Computed values

r2SCAN gives Y$_3$NiSn$_2$ (Pnma) a density of 6.11 g/cm³, an energy above competing phases of 5 meV/atom, a cohesive energy of 4.69 eV/atom and a states at Fermi level of 0.50 per eV per atom.
r2SCAN predicts that Na2SnF6 (P42/mnm) has a density of 3.61 g/cm³, an energy above competing phases of -61 meV/atom and a cohesive energy of 4.13 eV/atom. Experimentally, Na2SnF6 (tetragonal) has a density of 3.64 g/cm³.
r2SCAN gives MnNi$_3$Ga (Immm) a density of 8.61 g/cm³, an energy above competing phases of 12 meV/atom, a cohesive energy of 4.32 eV/atom and a states at Fermi level of 0.42 per eV per atom.
r2SCAN gives BaCoO2 (P3121) a density of 5.73 g/cm³, an energy above competing phases of 13 meV/atom and a cohesive energy of 5.12 eV/atom.
r2SCAN predicts that GaV2MoO6 (R3) has a density of 5.86 g/cm³ and a cohesive energy of 5.73 eV/atom.
r2SCAN gives FeNiSb$_4$ (P2$_1$/c) a density of 7.97 g/cm³, an energy above competing phases of 52 meV/atom, a cohesive energy of 3.30 eV/atom and a states at Fermi level of 0.24 per eV per atom. Experiment gives Fe0.5Ni0.5Sb2 (alloy, loellingite, Pnnm) a density of 8.12 g/cm³.
r2SCAN predicts that Ba5Y3Se8 (R-3m) has a density of 5.34 g/cm³, an energy above competing phases of 46 meV/atom, a cohesive energy of 4.87 eV/atom and a states at Fermi level of 0.36 per eV per atom.
r2SCAN gives D019 Sc$_3$In a density of 4.48 g/cm³, an energy above competing phases of -24 meV/atom, a cohesive energy of 4.00 eV/atom and a states at Fermi level of 0.77 per eV per atom. In experiments on it, the density is 4.38 g/cm³ (hexagonal).
r2SCAN gives ZrBeB (P-6m2) a density of 5.23 g/cm³, an energy above competing phases of 19 meV/atom, a cohesive energy of 5.86 eV/atom and a states at Fermi level of 0.35 per eV per atom.
r2SCAN+rVV10 gives CdPo (F-43m) a density of 7.08 g/cm³, an energy above competing phases of -179 meV/atom and a cohesive energy of 2.19 eV/atom. In the lab, it shows a density of 7.2 g/cm³ (sphalerite).
r2SCAN gives half-Heusler MgPdSb a density of 6.72 g/cm³, an energy above competing phases of -52 meV/atom, a cohesive energy of 3.45 eV/atom and a states at Fermi level of 0.40 per eV per atom.
r2SCAN predicts that PdRhO2 (R-3m) has a density of 8.33 g/cm³, an energy above competing phases of -19 meV/atom, a cohesive energy of 4.54 eV/atom and a states at Fermi level of 0.15 per eV per atom.
r2SCAN+rVV10 gives MgZnTeSe (R3m) a density of 4.51 g/cm³, an energy above competing phases of 38 meV/atom and a cohesive energy of 3.14 eV/atom.
r2SCAN predicts that La12Co5In (Immm) (no spin) has a density of 6.80 g/cm³, a cohesive energy of 4.16 eV/atom and a states at Fermi level of 0.859 per eV per atom.
r2SCAN predicts that CsLuCdTe$_3$ (Cmcm) has a density of 5.92 g/cm³, an energy above competing phases of -9 meV/atom and a cohesive energy of 3.40 eV/atom. When it is measured, the density is 6.106 g/cm³ (orthorhombic, X-ray density).
r2SCAN predicts that Hf$_6$RuGa$_2$ (P-62m) has a density of 12.37 g/cm³, an energy above competing phases of 69 meV/atom, a cohesive energy of 6.01 eV/atom and a states at Fermi level of 0.92 per eV per atom.